Computed values

At the DFT (r2SCAN) level, Sc3Ag (I4/mcm) shows a theoretical density of 4.55 g/cm³, a cohesive energy per atom of 3.87 eV/atom and a DOS at EF of 0.247 per eV per atom.
In experiments on CaSeO4 (I41/a), the density is 3.93 g/cm³ (tetragonal). According to DFT (r2SCAN), CaSeO4 (I41/a) has a theoretical density of 4.09 g/cm³, an energy relative to competing phases of -111 meV per atom and a cohesive energy per atom of 4.48 eV/atom.
According to r2SCAN+U, Co2VO5 (Cc) has a theoretical density of 5.06 g/cm³ and an energy relative to competing phases of 101 meV per atom.
According to DFT (r2SCAN), NbVO5 (Cm) has a theoretical density of 4.05 g/cm³, an energy relative to competing phases of 68 meV per atom and a cohesive energy per atom of 6.27 eV/atom.
According to DFT (r2SCAN), BaNi2Fe2N4 (P-1) has a theoretical density of 6.04 g/cm³, an energy relative to competing phases of 117 meV per atom, a cohesive energy per atom of 4.66 eV/atom and a DOS at EF of 0.31 per eV per atom.
At the DFT (r2SCAN) level, Hf3Pt4Sb4 (I-42m) shows a theoretical density of 11.89 g/cm³, an energy relative to competing phases of -127 meV per atom and a cohesive energy per atom of 5.70 eV/atom.
At the r2SCAN+rVV10 level, Te2Se2O3 (P1) shows a theoretical density of 5.17 g/cm³, an energy relative to competing phases of 30 meV per atom and a cohesive energy per atom of 3.40 eV/atom.
According to DFT (r2SCAN), Cu3Ti2TaO8 (P2/m) has a theoretical density of 5.52 g/cm³, an energy relative to competing phases of 93 meV per atom and a cohesive energy per atom of 5.97 eV/atom.
According to r2SCAN+rVV10, BiGa3O6 (P-3) (spin polarisation off) has a theoretical density of 7.00 g/cm³ and a cohesive energy per atom of 4.76 eV/atom.
At the DFT (r2SCAN) level, Cu2RhTiO6 (P-1) shows a theoretical density of 5.96 g/cm³, an energy relative to competing phases of 75 meV per atom, a cohesive energy per atom of 5.01 eV/atom and a DOS at EF of 0.18 per eV per atom.
According to DFT (r2SCAN), CaPb2Cd5O8 (I4/mmm) has a theoretical density of 8.28 g/cm³, an energy relative to competing phases of 138 meV per atom, a cohesive energy per atom of 3.61 eV/atom and a DOS at EF of 0.07 per eV per atom.
At the DFT (r2SCAN) level, SrNbVO6 (P-1) shows a theoretical density of 4.32 g/cm³, an energy relative to competing phases of 40 meV per atom and a cohesive energy per atom of 6.27 eV/atom.
According to r2SCAN+rVV10, CdAlGeAs3 (Pc) has a theoretical density of 5.00 g/cm³, an energy relative to competing phases of 11 meV per atom and a cohesive energy per atom of 3.33 eV/atom.
According to DFT (r2SCAN), Zn4CO (P1) has a theoretical density of 6.05 g/cm³, an energy relative to competing phases of 86 meV per atom, a cohesive energy per atom of 3.18 eV/atom and a DOS at EF of 0.11 per eV per atom.
At the DFT (r2SCAN) level, Ag2Mg2SiO5 (Ama2) shows a theoretical density of 4.94 g/cm³, an energy relative to competing phases of 24 meV per atom and a cohesive energy per atom of 4.98 eV/atom.
At the DFT (r2SCAN) level, ordered Sc0.8Al0.2N (Pmn21) shows a theoretical density of 4.09 g/cm³, an energy relative to competing phases of 39 meV per atom and a cohesive energy per atom of 6.40 eV/atom.